DFT results

We ran DFT-PBEsol on hexagonal BaCuP (space group P6_3/mmc) and found that its atomic volume is 22.4 Å³/atom.
We ran r2SCAN+rVV10 on Y2O2Se (space group P-3m1) and found that its E_f is -3.48 eV/atom.
We ran DFT (r2SCAN) on K2SrCd2S4 (space group C2/m) (on the lattice of K2SrZn2S4) (remark: without LO-TO splitting) and found that its highest phonon wavenumber at q = 0 (without LO–TO splitting) is 324 cm^-1.
When orthorhombic F6NO2Pt (space group Cmmm) is calculated with HSE06+D3(BJ) (remark: doubtful: it relaxed to a cell whose proportions differ from the given one's by over 8%), the net magnetization is 0.10 Bohr magnetons per atom.
When trigonal AlGa5N6 (space group P3m1) is calculated with DFT-PBEsol, the ε(0) is 10.1.
When Lu4S4TeSe (space group C2/m) is calculated with PET-OMAD-S (machine-learned potential), the atomic volume is 26.5 Å³/atom.
When Sc2SeS (space group R3m) is calculated with DFT (r2SCAN), the E_f is -2.01 eV/atom.
We ran DFT-PBEsol on trigonal ordered Cd0.125Hg0.375Zn0.5Se (space group P3m1) (remark: doubtful) and found that its lattice thermal conductivity at 300 K, averaged over x, y and z is 1.160 W m⁻¹ K⁻¹, its κ_lat ⊥ c at 300 K is 1.451 W m⁻¹ K⁻¹, its lattice contribution to the c-axis thermal conductivity at 300 K is 0.577 W m⁻¹ K⁻¹ and its lattice thermal conductivity (κ_xx + κ_yy + κ_zz)/3 at 300 K with one isotope per element is 1.180 W m⁻¹ K⁻¹.
When tetragonal Ag2BaS4Si (space group I-42m) is calculated with AM05, the atomic volume is 22.5 Å³/atom.
When Sr2Al3GaS4Se4 (space group Pm) is calculated with DFT-PBEsol, the K_0 is 37 GPa.
When tetragonal GaIrO4 (space group I4_1md) is calculated with DFT (r2SCAN), the atomic volume is 10.3 Å³/atom.
When LiZrAsO5 (space group C2/c) is calculated with DFT (r2SCAN), the E_f is -2.47 eV/atom.